Computed values

Q: What does LAK on r2SCAN geometries give for an O atom (bonded to 2 Ga and 1 Zn; 2.60 Å from the defect) at an O vacancy holding one H (charge -1; as H on metal; the missing O was bonded to 3 Ga; nearest metals Ga at 1.9 Å, Ga at 1.9 Å, Ga at 2.3 Å, Zn at 3.2 Å and Ga at 3.3 Å) in amorphous Ga-Zn-O with Ga:Zn = 2:1 (remark: such values missed their lab check; a learned potential made the glass; metals trap two of the electrons, and in HSE06 such forms are almost never as stable as charge +1)?
A: The quadrupole coupling C_Q of ¹⁷O is 4.91 MHz.

Task: estimate the DFT (r2SCAN) result for interstitial Ga in wurtzite GaN (P63mc) (net spin 0 μB at charge +3 and 1 μB at charge +2) (remark: from an extrapolated curve; such barriers missed their lab check, and real ones can be far lower).
Answer: classical capture barrier from the configuration-coordinate curves (electron capture at charge +3) 0.03 eV, Marcus capture barrier (electron capture at charge +3) 0.03 eV and Marcus capture barrier (hole capture at charge +2) 0.14 eV

Q: What does rev-vdW-DF2 give for the elementary step CH3NC(CH3)NCH* → CH3NC(CH3)N* + CH* on the Ru/Si-terminated (110) surface of RuSi in the CsCl structure type (remark: this method missed its lab check)?
A: The activation barrier from the adsorbed reactant is 0.95 eV.

Q: What does DFT (r2SCAN) give for an α-In2Se3-structured In2S3 single layer (at -2% biaxial strain, in a form with sixfold metals and the middle anion centred (AbCaB), on the polar form's lattice) (remark: not checked against measurements)?
A: The energy relative to the polar form is -5.63 meV per 5-atom cell.

Task: estimate the a collision-limit estimate on ωB97M(2)//PBE0-D3(BJ) result for the gas-phase reaction MgEtCl → MgCl + Et (remark: not checked against measurements).
Answer: log10 of an upper bound on the high-pressure rate constant in s⁻¹ (200 °C) -7.2, log10 of an upper bound on the high-pressure rate constant in s⁻¹ (300 °C) -2.8 and log10 of an upper bound on the high-pressure rate constant in s⁻¹ (400 °C) 0.3

Q: What does r2SCAN+rVV10 give for Y-doped tetragonal (P42/nmc) ZrO2 with Y on 6.25% of cation sites and compensating vacancies on 1.56% of O sites (clamped to the polar phase's (001) plane at -2% biaxial strain, in its own lowest orientation, one quasi-random Zr30Y2O63 cell) (remark: this method missed its lab check)?
A: The energy relative to the polar Pca21 film is -14.3 meV per formula unit.

Q: What does HSE06 on r2SCAN geometries give for an In atom (bonded to 5 O; to 6 O without the defect; 2.26 Å from the defect) at an O vacancy (charge +2; the missing O was bonded to 3 In; nearest metals In at 2.3 Å, In at 2.4 Å, In at 2.5 Å, In at 2.8 Å and Ga at 3.7 Å) in amorphous In-Ga oxide (In:Ga = 3:1) (remark: such values missed their lab check, which had only other elements; a learned potential made the glass)?
A: The quadrupole coupling C_Q of ¹¹⁵In is 263 MHz.

Task: estimate the r2SCAN with semicore states result for an O atom (bonded to 1 In, 1 Ga and 1 Zn at 1.86 to 2.09 Å) in amorphous In-Ga-Zn oxide (In:Ga:Zn = 2:2:1) (defect-free, quenched sample 6) (remark: such values missed their lab check; a learned potential made the glass).
Answer: quadrupole coupling C_Q of ¹⁷O 2.88 MHz